At the r²SCAN level, Ba2MoCrO6 (I4/mmm) shows a net magnetic moment μ of 0.20 μ_B/atom.
According to r²SCAN, CrPdLiF₆ (No. 163) has a net magnetic moment μ of 0.11 μ_B/atom.
At the r²SCAN level, Ag2Hf2MnF14 (C2/m) shows a net magnetic moment μ of 0.24 μ_B/atom.
According to GGA-PBEsol, PdPtFe₂ (No. 47) has a net magnetic moment μ of 1.62 μ_B/atom.
At the r²SCAN level, spinel CdCr2O4 (Fd-3m) (spins alternating (001) planes) shows a net magnetic moment μ of 0.00 μ_B/atom.
According to GGA-PBEsol, NiAs-type CrTe (↑↓↑↓ spin stacking of (101̄0) planes) has a net magnetic moment μ of 0.00 μ_B/atom. Experiment gives CrTe (B8_1 (NiAs type), P63/mmc) a saturation moment per atom of 1.23 μB (given as 2S).
According to GGA-PBE, V3As2Se3 (P-62m) has a net magnetic moment μ of 0.43 μ_B/atom.
According to r²SCAN, Ba2Mn2CuO5 (Cmmm) has a net magnetic moment μ of 0.00 μ_B/atom.
According to HSEsol, VNCl (No. 65) (external pressure of 6 GPa) has a net magnetic moment μ of 0.22 μ_B/atom.
At the r²SCAN level, VCsI₃ (No. 194) (↑↓↑↓ spin stacking of (0001) planes) shows a net magnetic moment μ of 0.00 μ_B/atom.
According to GGA-PBE, an isolated sheet of CrCoS₂Br₂ (biaxially strained in plane by -1%) has a net magnetic moment μ of 0.50 μ_B/atom.
According to GGA-PBE, V₂CrNbTa₂C₄ (No. 6) (with the lattice vectors of Ta₂HfNbV₂C₄) has a net magnetic moment μ of 0.12 μ_B/atom.